DFT results

Within PBEsol, NiBeSi [Pnma] is found to have a mass density of 5.21 g cm⁻³, a decomposition energy ΔE_d (compound minus competing phases) of 62 meV atom⁻¹ and a total density of states (TDOS) at E_F of 0.16 per eV per atom.

Measurements on ZnS (phase not stated) find a density of 4.079 g/cm³ (300 K) and a cohesive energy of 602 kJ/mol (heats of formation). ZnS [P4₂/mnm] was studied in r2SCAN, where its mass density equals 3.93 g cm⁻³, its decomposition energy ΔE_d (compound minus competing phases) equals 51 meV atom⁻¹ and its crystal binding energy relative to isolated atoms equals 3.14 eV/atom.

VMoO₅ [P4/n] was studied in r2SCAN, where its mass density equals 4.07 g cm⁻³, its decomposition energy ΔE_d (compound minus competing phases) equals 41 meV atom⁻¹ and its crystal binding energy relative to isolated atoms equals 5.78 eV/atom.

Dy6MoO12 [P21/c] was studied in r2SCAN, where its mass density equals 8.14 g cm⁻³ and its decomposition energy ΔE_d (compound minus competing phases) equals 36 meV atom⁻¹.

BaPd₂Al₂ [P4/nmm] was studied in r2SCAN, where its mass density equals 6.23 g cm⁻³, its decomposition energy ΔE_d (compound minus competing phases) equals 70 meV atom⁻¹, its crystal binding energy relative to isolated atoms equals 4.17 eV/atom and its total density of states (TDOS) at E_F equals 0.55 per eV per atom.

AlHfBO₅ [C2/c] was studied in r2SCAN, where its mass density equals 6.91 g cm⁻³, its decomposition energy ΔE_d (compound minus competing phases) equals 95 meV atom⁻¹ and its crystal binding energy relative to isolated atoms equals 6.97 eV/atom.

Within r2SCAN, Ca₂OBr₂ [Ibam] is found to have a mass density of 3.56 g cm⁻³, a decomposition energy ΔE_d (compound minus competing phases) of 23 meV atom⁻¹ and a crystal binding energy relative to isolated atoms of 4.59 eV/atom.

MgNb₂Si₂ [P4/mbm] was studied in r2SCAN, where its mass density equals 5.52 g cm⁻³, its decomposition energy ΔE_d (compound minus competing phases) equals 76 meV atom⁻¹, its crystal binding energy relative to isolated atoms equals 5.25 eV/atom and its total density of states (TDOS) at E_F equals 0.59 per eV per atom.

Within r2SCAN, LaCu2Al3 [P6/mmm] is found to have a mass density of 5.45 g cm⁻³, a decomposition energy ΔE_d (compound minus competing phases) of -13 meV atom⁻¹, a crystal binding energy relative to isolated atoms of 4.23 eV/atom and a total density of states (TDOS) at E_F of 0.30 per eV per atom.

Within PBEsol, Sc₄B₄CO [R3m] is found to have a mass density of 3.95 g cm⁻³, a decomposition energy ΔE_d (compound minus competing phases) of 61 meV atom⁻¹ and a total density of states (TDOS) at E_F of 0.24 per eV per atom.

AgCr(SeO₃)₂ [R3̄] was studied in r2SCAN, where its mass density equals 5.33 g cm⁻³, its decomposition energy ΔE_d (compound minus competing phases) equals 106 meV atom⁻¹ and its crystal binding energy relative to isolated atoms equals 3.90 eV/atom.

Within r2SCAN, MnAg2 [Immm] is found to have a mass density of 8.96 g cm⁻³, a decomposition energy ΔE_d (compound minus competing phases) of 48 meV atom⁻¹, a crystal binding energy relative to isolated atoms of 2.96 eV/atom and a total density of states (TDOS) at E_F of 0.36 per eV per atom.

MoTc₆C [P3m1] was studied in r2SCAN, where its mass density equals 10.81 g cm⁻³, its decomposition energy ΔE_d (compound minus competing phases) equals 68 meV atom⁻¹, its crystal binding energy relative to isolated atoms equals 6.32 eV/atom and its total density of states (TDOS) at E_F equals 0.81 per eV per atom.

In the lab, MgAlO(BO3) (sinhalite, Pnma) shows a density of 3.446 g/cm³ (calculated from X-ray cell). Within r2SCAN, MgAlO(BO₃) [C2/m] is found to have a mass density of 3.22 g cm⁻³ and a crystal binding energy relative to isolated atoms of 6.07 eV/atom.

Within r2SCAN+rVV10, Mg₁₁Zn(NO₃)₂(OH)₁₄F₈ [P1] is found to have a mass density of 2.65 g cm⁻³, a decomposition energy ΔE_d (compound minus competing phases) of 41 meV atom⁻¹ and a crystal binding energy relative to isolated atoms of 4.39 eV/atom.

HgPt₂O₆ [Pnnm] was studied in r2SCAN, where its mass density equals 11.01 g cm⁻³, its crystal binding energy relative to isolated atoms equals 3.49 eV/atom and its total density of states (TDOS) at E_F equals 0.593 per eV per atom.

Within r2SCAN+rVV10, MgIn₂Se₂I₂ [R3̄m] is found to have a mass density of 5.00 g cm⁻³, a decomposition energy ΔE_d (compound minus competing phases) of 8 meV atom⁻¹ and a crystal binding energy relative to isolated atoms of 3.09 eV/atom.

Experiment gives WO3 (P21/c) a density of 7.16 g/cm³ and a cohesive energy of 2439.8 kJ/mol (atomisation enthalpy at 298 K). Within r2SCAN, WO₃ [P6₃] is found to have a mass density of 6.44 g cm⁻³, a decomposition energy ΔE_d (compound minus competing phases) of 11 meV atom⁻¹ and a crystal binding energy relative to isolated atoms of 6.43 eV/atom.

Ti₂NbCdB₄ [P6̄m2] was studied in r2SCAN, where its mass density equals 6.22 g cm⁻³, its crystal binding energy relative to isolated atoms equals 5.94 eV/atom and its total density of states (TDOS) at E_F equals 0.365 per eV per atom.

Within r2SCAN+rVV10, Sn₃GeSe₄ [Pm] is found to have a mass density of 5.88 g cm⁻³, a decomposition energy ΔE_d (compound minus competing phases) of 14 meV atom⁻¹ and a crystal binding energy relative to isolated atoms of 3.56 eV/atom.

PbMo₆O₁₂ [R3̄] was studied in r2SCAN, where its mass density equals 6.63 g cm⁻³, its decomposition energy ΔE_d (compound minus competing phases) equals 177 meV atom⁻¹ and its crystal binding energy relative to isolated atoms equals 5.53 eV/atom.

Within r2SCAN, K₂BaYSe₃I [P2₁/m] is found to have a mass density of 4.01 g cm⁻³, a decomposition energy ΔE_d (compound minus competing phases) of 71 meV atom⁻¹ and a crystal binding energy relative to isolated atoms of 4.07 eV/atom.

TiV₂O₇ [P1] was studied in r2SCAN+U, where its mass density equals 3.62 g cm⁻³ and its decomposition energy ΔE_d (compound minus competing phases) equals 53 meV atom⁻¹.

Within r2SCAN+U, NbV₃O₁₀ [P4] is found to have a mass density of 3.77 g cm⁻³ and a decomposition energy ΔE_d (compound minus competing phases) of 13 meV atom⁻¹.